formula, symmetry, system, method, remark, result, expt.
TiW5Si4, P4/mmm, -, DFT-PBEsol, -, density of states within about 0.2 eV of the Fermi level 0.774 states/eV per atom, -
SrCa2LaNi, P4/mmm, "-2.25% biaxial strain in the (100) plane, other dimensions held", r2SCAN+rVV10, -, density of states within about 0.2 eV of the Fermi level 0.707 states/eV per atom, -
Ni2Co3, I4/mmm, -, hybrid DFT (HSE06), -, density of states within about 0.2 eV of the Fermi level 0.393 states/eV per atom; spin polarisation near the Fermi level -47.45 %; largest spin moment on one atom 2.217 μB, -
VRu3, Pm-3m, -, hybrid DFT (HSE06), -, density of states within about 0.2 eV of the Fermi level 0.870 states/eV per atom; mean Fermi velocity 5.583 10⁵ m/s, -
L12 MnNi3, Pm-3m, "+1.6% biaxial strain in (001), no Poisson relaxation", DFT-PBEsol, -, "density of states within about 0.2 eV of the Fermi level 1.105 states/eV per atom; mean Fermi velocity 2.450 10⁵ m/s; spin polarisation near the Fermi level 10.48 %; largest spin moment on one atom 3.147 μB; energy relative to the unstrained cell 7.221 meV/atom; mean in-plane stress, positive in tension 6.546 GPa", "unstrained MnNi3 (Pm-3m): ordered moment = 3.2 μB (for Mn, ordered alloy)"
Nb2RuNi, P4/mmm, -, r2SCAN+rVV10, -, density of states within about 0.2 eV of the Fermi level 0.843 states/eV per atom; mean Fermi velocity 5.160 10⁵ m/s, -
AgBrCl, P21/m, -1% [010] uniaxial strain, rev-vdW-DF2, -, density of states within about 0.2 eV of the Fermi level 0.711 states/eV per atom, -
In2AlP3, P-3m1, "-3% biaxial strain in (0001), no Poisson relaxation", DFT (LDA), -, density of states within about 0.2 eV of the Fermi level 0.474 states/eV per atom, -
TiV2Si6, C222, -, BEEF-vdW, -, density of states within about 0.2 eV of the Fermi level 0.346 states/eV per atom, -
BaMgSb, I4/mmm, -, TM, -, density of states within about 0.2 eV of the Fermi level 0.245 states/eV per atom, -
HfTiAu2, P4mm, at 10 GPa, hybrid DFT (HSE06), -, density of states within about 0.2 eV of the Fermi level 0.380 states/eV per atom; mean Fermi velocity 5.631 10⁵ m/s, -
ε-Ti2N, P42/mnm, -, hybrid DFT (HSE06), -, density of states within about 0.2 eV of the Fermi level 0.349 states/eV per atom, -
La4Sc, I4/m, -, optPBE-vdW, -, density of states within about 0.2 eV of the Fermi level 1.728 states/eV per atom, -
WRu, Cmmm, -, DFT-PBEsol, -, "density of states within about 0.2 eV of the Fermi level 0.486 states/eV per atom; mean Fermi velocity 4.723 10⁵ m/s; Drude plasma energy (mean over directions) 4.893 eV; resistivity times mean free path, ρλ (mean over directions) 11.79 10⁻¹⁶ Ω m²", -
PtPd3, Cmmm, -, optPBE-vdW, -, density of states within about 0.2 eV of the Fermi level 2.150 states/eV per atom; mean Fermi velocity 2.500 10⁵ m/s, -
YCd2, P6/mmm, -, BEEF-vdW, -, density of states within about 0.2 eV of the Fermi level 0.767 states/eV per atom; mean Fermi velocity 5.083 10⁵ m/s, -
RbNaIn2Si2, P4mm, -, DFT (r2SCAN), -, density of states within about 0.2 eV of the Fermi level 0.162 states/eV per atom, -
MoNi, P4/mmm, -, hybrid DFT (HSE06), -, density of states within about 0.2 eV of the Fermi level 0.692 states/eV per atom; mean Fermi velocity 5.357 10⁵ m/s; shear modulus (Hill average) 108.8 GPa; Young's modulus (Hill average) 286.9 GPa; elastic constant C11 502.2 GPa; elastic constant C12 103.5 GPa, -
In4NP3, R3m, -, DFT-PBEsol, "doubtful: the average over energy may be far from the value at the Fermi level itself, and can even change the other way", density of states within about 0.2 eV of the Fermi level 0.065 states/eV per atom, -
VPd7, I4/mmm, -, HISS, -, density of states within about 0.2 eV of the Fermi level 0.384 states/eV per atom; shear modulus (Hill average) 63.85 GPa; Young's modulus (Hill average) 171.8 GPa; elastic constant C11 240.4 GPa; elastic constant C12 162.2 GPa; elastic constant C13 156.7 GPa, -
BaInGa3, I-4m2, "(001) biaxial strain, ε = +3%", hybrid DFT (HSE06), -, "density of states within about 0.2 eV of the Fermi level 0.264 states/eV per atom; energy relative to the unstrained cell 10.85 meV/atom; mean in-plane stress, positive in tension 2.393 GPa", -
AuPd, I41/amd, -, hybrid DFT (HSE06), -, density of states within about 0.2 eV of the Fermi level 0.215 states/eV per atom; mean Fermi velocity 6.966 10⁵ m/s, -
CdGa, P-6m2, at the lattice parameters of MgGa, v2-sregTM, -, density of states within about 0.2 eV of the Fermi level 0.391 states/eV per atom, -
ReIr5, Cmmm, "(001) biaxial strain, ε = -1.5%", DFT-PBEsol, -, "density of states within about 0.2 eV of the Fermi level 0.756 states/eV per atom; energy relative to the unstrained cell 14.55 meV/atom; mean in-plane stress, positive in tension -11.28 GPa", -
BaRu2P2, I4/mmm, -, DFT-PBEsol, -, density of states within about 0.2 eV of the Fermi level 0.324 states/eV per atom, -
HfRu2B2, I4/mmm, -, DFT (LDA), -, density of states within about 0.2 eV of the Fermi level 0.577 states/eV per atom, -
Hf3Ru2Fe, P4/mmm, -, DFT (r2SCAN), -, density of states within about 0.2 eV of the Fermi level 0.269 states/eV per atom; spin polarisation near the Fermi level 23.71 %; largest spin moment on one atom 1.096 μB, -
CaLaSi2, Amm2, -, SCAN, -, density of states within about 0.2 eV of the Fermi level 0.597 states/eV per atom; mean Fermi velocity 3.163 10⁵ m/s, -
TiNiAg, I4mm, -, SCAN+rVV10, -, density of states within about 0.2 eV of the Fermi level 0.364 states/eV per atom; mean Fermi velocity 4.302 10⁵ m/s, -
Al2PtPd, P4/mmm, at the lattice parameters of Mg2PtPd, DFT-PBEsol, -, density of states within about 0.2 eV of the Fermi level 0.419 states/eV per atom; mean Fermi velocity 6.633 10⁵ m/s, -
Ru2TaNbN4, P3m1, at the lattice parameters of Ti2TaNbN4, v2-sregTM, -, density of states within about 0.2 eV of the Fermi level 0.503 states/eV per atom, -
BaPtAl2, R3m, -, WC, -, density of states within about 0.2 eV of the Fermi level 0.716 states/eV per atom; mean Fermi velocity 3.611 10⁵ m/s, -